DFT results

Crystal; Symmetry; Case; Theory; Remark; Result
Fe; Fm-3m; neutral Fe vacancy, 27-atom cell; DFT-LDA; -; "DOS within ~0.4 eV of E_F 1.640 states/eV per atom; cell spin magnetic moment 0.051 Bohr magnetons; largest atomic spin magnetic moment 0.017 Bohr magnetons"
HfNb2TiSi4; R3m; neutral Si vacancy (next to 3 Hf and 3 Ti), 32-atom cell; GGA-PBEsol; -; DOS within ~0.4 eV of E_F 0.582 states/eV per atom
Sn; P63/mmc; -; GGA-PBEsol; -; DOS within ~0.4 eV of E_F 0.101 states/eV per atom
TaWAs2; Pmm2; Nb(Ta) center, 12.5% Nb doping; r²SCAN; -; DOS within ~0.4 eV of E_F 0.385 states/eV per atom
Ti4CN3; Pmmm; neutral Vac(Ti) center (site 1 of 3), 32 atoms/cell; GGA-PBEsol; -; DOS within ~0.4 eV of E_F 0.300 states/eV per atom
WSnS4; Pmma; -; DFT-LDA; doubtful: it relaxed to a cell whose proportions differ from the given one's by over 8%; DOS within ~0.4 eV of E_F 0.324 states/eV per atom
AuLi3; Fm-3m; -; WC; -; DOS within ~0.4 eV of E_F 0.331 states/eV per atom
ordered SnSTe0.5Se0.5; P3m1; neutral Vac(Sn) center (site 4 of 4), 36 atoms/cell; DFT-LDA; -; DOS within ~0.4 eV of E_F 0.217 states/eV per atom